r2SCAN run on amorphous oxide with a metal composition of In:Ga:Zn = 1:1:2, Ga atom (bonded to 4 O; 3.48 Å from the defect) at interstitial H (charge -1; as H on metal; nearest metals Zn at 1.6 Å, Ga at 1.7 Å, Ga at 3.5 Å, In at 3.5 Å and In at 3.6 Å) (remark: not checked against measurements; a learned potential made the glass; usually not the lowest form at this charge; without the cell's charged background, about 0.2 eV higher per unit of positive charge; with the core hole its sign may differ) finished: initial-state Ga 1s core-level binding energy shift relative to the Ga average in the defect-free film = -0.22 eV, initial-state contribution to the Ga 1s binding energy shift, referenced to the same atom with no defect present = -0.25 eV
r2SCAN run on amorphous Ga2O3, Ga atom (bonded to 4 O; 3.80 Å from the defect) (the higher in shift of 2 such) at interstitial H (charge +1; as a hydroxyl; nearest metals Ga at 2.4 Å, Ga at 2.4 Å, Ga at 2.5 Å, Ga at 2.5 Å and Ga at 2.6 Å) (remark: not checked against measurements; a learned potential made the glass; without the cell's charged background, about 0.2 eV higher per unit of positive charge; with the core hole its sign may differ) finished: initial-state Ga 1s core-level binding energy shift relative to the Ga average in the defect-free film = 0.14 eV, initial-state contribution to the Ga 1s binding energy shift, referenced to the same atom with no defect present = 0.16 eV
r2SCAN run on a-GaZnO (Ga:Zn = 5:1), Ga atom (bonded to 5 O; to 4 O without the defect; 3.37 Å from the defect) at interstitial H (charge -1; as a hydroxyl; nearest metals Ga at 2.5 Å, Ga at 2.5 Å, Ga at 2.5 Å, Zn at 2.6 Å and Ga at 3.2 Å) (remark: not checked against measurements; a learned potential made the glass; metals trap two of the electrons; without the cell's charged background, about 0.2 eV higher per unit of positive charge; with the core hole its sign may differ) finished: initial-state Ga 1s core-level binding energy shift relative to the Ga average in the defect-free film = 0.12 eV, initial-state contribution to the Ga 1s binding energy shift, referenced to the same atom with no defect present = -0.13 eV
r2SCAN run on amorphous oxide with a metal composition of In:Ga:Zn = 1:4:1, Ga atom (bonded to 4 O; 2.58 Å from the defect) at an O vacancy holding two H (charge 0; as two H on metals; the missing O was bonded to 2 Ga and 1 Zn; nearest metals Ga at 1.8 Å, Ga at 2.4 Å, Zn at 2.6 Å, Ga at 3.0 Å and Ga at 3.6 Å) (remark: not checked against measurements; a learned potential made the glass; includes a lasting rearrangement of the glass; with the core hole its sign may differ) finished: initial-state Ga 1s core-level binding energy shift relative to the Ga average in the defect-free film = 0.18 eV, initial-state contribution to the Ga 1s binding energy shift, referenced to the same atom with no defect present = 0.20 eV
r2SCAN run on amorphous oxide with a metal composition of In:Ga:Zn = 1:3:6, Ga atom (bonded to 4 O; 3.07 Å from the defect) (the higher in shift of 2 such) at an O vacancy (charge +2; the missing O was bonded to 1 Ga and 2 Zn; nearest metals Zn at 2.3 Å, Zn at 2.4 Å, Zn at 2.9 Å, Ga at 3.0 Å and Ga at 3.1 Å) (remark: not checked against measurements; a learned potential made the glass; includes a lasting rearrangement of the glass; without the cell's charged background, about 0.2 eV higher per unit of positive charge; with the core hole its sign may differ) finished: initial-state Ga 1s core-level binding energy shift relative to the Ga average in the defect-free film = 0.34 eV, initial-state contribution to the Ga 1s binding energy shift, referenced to the same atom with no defect present = 0.12 eV
r2SCAN run on a-InGaO (In:Ga = 1:5), Ga atom (bonded to 5 O; 3.19 Å from the defect) at an O vacancy with one H 3.0 Å away (charge -1; as H on metal; the missing O was bonded to 3 Ga; the metals nearest to the vacant site are Ga at 1.4 Å, Ga at 1.7 Å, Ga at 2.2 Å, Ga at 3.5 Å and Ga at 3.5 Å) (remark: not checked against measurements; a learned potential made the glass; metals trap two of the electrons, and in HSE06 such forms are almost never as stable as charge +1; includes a lasting rearrangement of the glass; without the cell's charged background, about 0.2 eV higher per unit of positive charge; with the core hole its sign may differ) finished: initial-state Ga 1s core-level binding energy shift relative to the Ga average in the defect-free film = -0.53 eV, initial-state contribution to the Ga 1s binding energy shift, referenced to the same atom with no defect present = -0.04 eV
r2SCAN run on amorphous In-Ga-Zn oxide (In:Ga:Zn = 2:3:1), Ga atom (bonded to 4 O; to 5 O without the defect; 2.63 Å from the defect) at an O vacancy with one H 2.9 Å away (charge -1; as H on metal; the missing O was bonded to 2 In and 2 Ga; the metals nearest to the vacant site are Zn at 0.9 Å, In at 2.2 Å, In at 2.4 Å, Ga at 2.6 Å and Zn at 3.4 Å) (remark: not checked against measurements; a learned potential made the glass; metals trap two of the electrons, and in HSE06 such forms are almost never as stable as charge +1; without the cell's charged background, about 0.2 eV higher per unit of positive charge; with the core hole its sign may differ) finished: initial-state Ga 1s core-level binding energy shift relative to the Ga average in the defect-free film = 0.09 eV, initial-state contribution to the Ga 1s binding energy shift, referenced to the same atom with no defect present = -0.03 eV
r2SCAN run on a-InGaO (In:Ga = 2:1), Ga atom (bonded to 5 O; 3.47 Å from the defect) at an O vacancy (charge +2; the missing O was bonded to 2 In and 1 Ga; nearest metals Ga at 2.6 Å, In at 2.6 Å, In at 2.8 Å, In at 3.2 Å and In at 3.4 Å) (remark: not checked against measurements; a learned potential made the glass; includes a lasting rearrangement of the glass; without the cell's charged background, about 0.2 eV higher per unit of positive charge; with the core hole its sign may differ) finished: initial-state Ga 1s core-level binding energy shift relative to the Ga average in the defect-free film = 0.03 eV, initial-state contribution to the Ga 1s binding energy shift, referenced to the same atom with no defect present = 0.09 eV